Computed values

[vdW-DF3-opt1] Ca2SnPb3Te6 in C2, #5 (remark: doubtful: it includes the strain energy of another functional's geometry): formation energy referenced to the Immm phases of CaPb2Te3 and CaSn2Te3 = 0.765 meV per atom
[DFT-r2SCAN] TiCo2Al2 in I4/mmm, #139: magnetic moment per atom = 0.66 μB/atom
[DFT-PBEsol] ordered ZrPtSn0.5Si0.5 in R3m, #160: ΔEf = -1.04 eV per atom
[PET-OMat-S (machine-learned potential)] TiSn3S6Se2 in C2/m, #12 (remark: without LO-TO splitting): ω_max(Γ) = 314 cm⁻¹